Computed values

When MnTi₂S₆ [P3̄m1, no. 164] is calculated with r²SCAN+rVV10 (remark: has imaginary modes), the lowest phonon frequency ω_min (imaginary shown as negative) is -16 cm-1.
When electrons in Ca4SeS3 [P4/mmm] is calculated with r²SCAN with spin–orbit coupling, the largest ratio of power factor to scattering time at 300 K is 11 ×10¹⁰ W/(m K² s), the largest ratio of power factor to scattering time at 600 K is 30 ×10¹⁰ W/(m K² s) and the largest ratio of power factor to scattering time at 900 K is 54 ×10¹⁰ W/(m K² s).